DFT results

YAl2S3 (P-3m1, no. 164)
functional: DFT (PBEsol)
bulk modulus: 83 GPa